Computed values

tetragonal CdHgZn2Se4 (P-42m), +4.5% shear strain between [110] and [001]; MACE-MPA-0 (machine-learned potential) (remark: without LO-TO splitting); maximum zone-center phonon frequency (no LO-TO splitting): 186 cm⁻¹
orthorhombic V2MoO8 (Cmm2), -1% biaxial strain in the (001) plane; HSE12; computed energy gap: 2.80 eV
tetragonal Mg3Au2Zn (P4/mmm); HSE06; density of electronic states g(E) within roughly 0.2 eV on either side of the Fermi level: 0.216 states/eV per atom
tetragonal KBa2BiO (P4/mmm), on the lattice of KBa2SbO; BLYP+D3; computed energy gap: 0.33 eV
tetragonal CuHg2InSe4 (I-4), +1% biaxial strain in the (001) plane; PBEsol; min. optical phonon freq. at Γ (imag. as negative): 29.63 cm⁻¹
tetragonal Ba2ZrTiN4 (P4mm); r2SCAN+SOC; computed lowest direct bandgap: 1.143 eV
tetragonal YAuZnAl2 (I4mm); r2SCAN; bulk resistivity at room temperature: 13.4 μΩ-cm
monoclinic Rb2Li2ThO4 (C2/m), +1.5% biaxial strain in the (010) plane; r2SCAN+D3(BJ)-ATM; strain energy: 2.920 meV/atom; half-trace of the in-plane stress tensor (compression negative): 1.897 GPa